Computed values

Formula, Space group, Theory, Remark, net magnetization [Bohr magnetons per atom]
NaPd2Te3, R3m, r²SCAN, -, 0.00
CuTiON, R3m, r²SCAN, -, 0.00
BaIrSi3, I4mm, r²SCAN, -, 0.00
ZnNi9Si2AsO16, R-3m, r2SCAN+U, the magnetic order is undecided, 0.00
InGa3N4, Pmn21, r²SCAN, -, 0.00
ScNb2MoC3H, "P3m1, #156", r²SCAN, -, 0.00
Ta4SrO8, "Pmm2, #25", r²SCAN, -, 0.00
TiB4, "Immm, #71", r²SCAN, -, 0.00
In2ScS4, "Imma, #74", r2SCAN+rVV10, -, 0.00
Li2MoO4, Fd-3m, PBEsol, -, 0.00
K2CsP, "Fm-3m, #225", r2SCAN+rVV10, -, 0.00
KGeSb, Pnma, r2SCAN+rVV10, -, 0.00